First-principles data

HSEsol run on BeGaBS4 (P222) finished: E_hull (compound itself excluded from the hull) = 63 meV atom⁻¹
r2SCAN run on Cu2PdTi6 (I4/mmm) finished: density = 6.21 g/cc, E_hull (compound itself excluded from the hull) = 5 meV atom⁻¹, cohesive energy E_c = 4.67 eV/atom, electronic density of states at the Fermi level N(E_F) = 0.43 per eV per atom
r²SCAN+rVV10 run on RbCsS (P-62m) finished: formation energy from the elements = -1.26 eV/atom
r²SCAN0 run on BeCaLi2F6 (F222) finished: volume per atom = 11.2 Å3/atom
r²SCAN+U run on FeKO2 (I-42d) finished: energy advantage of parallel spin alignment over the best alternative arrangement = -304.9 meV per magnetic atom
r²SCAN+rVV10, from the elastic constants run on SnK2As2S6 (P-3) finished: v_L (polycrystal) = 4.31 km s⁻¹, polycrystalline shear wave velocity v_s = 2.41 km s⁻¹, Debye temperature θ_D calculated from elastic constants = 266 K
r2SCAN run on MgLiSbO4 (C2/m) finished: density = 4.66 g/cc, cohesive energy E_c = 4.55 eV/atom
r²SCAN+U run on V3O7 (P2_1/m) finished: E_hull (compound itself excluded from the hull) = 52 meV atom⁻¹
r²SCAN+rVV10 run on FeCoCl4 (Imma) finished: volume per atom = 20.7 Å3/atom
r²SCAN+U run on LiMnCl3 (R3c) finished: volume per atom = 20.5 Å3/atom
r2SCAN run on Al8Fe4Mg (I4/mmm) finished: density = 4.13 g/cc, E_hull (compound itself excluded from the hull) = 9 meV atom⁻¹, cohesive energy E_c = 4.00 eV/atom, electronic density of states at the Fermi level N(E_F) = 0.42 per eV per atom
PBE run on CrMnB8 (P21212) finished: volume per atom = 7.3 Å3/atom